DFT-HSE06 gives Cd$_{2}$Zn$_{6}$S$_{5}$Se$_{3}$ in No. 156 an a-axis length of 3.974 Å and a unit-cell edge length c of 26.26 Å. PET-OMat-S (machine-learned potential) gives Ba$_{3}$MoO$_{6}$ in No. 12 a compression modulus of 89 GPa. DFT-r2SCAN gives As on the Si site (8-fold site) in LaRh$_{6}$Si$_{4}$ in No. 187 (site fraction 1/12) a substitutional energy of 0.53 eV. DFT-PBEsol predicts that the neutral Si vacancy (site 3 of 6) in Sn$_{2}$Si$_{6}$C$_{5}$Ge$_{3}$ in No. 6 (relative to the pure elements, supercell of 32 atoms) has a formation energy of -1.53 eV.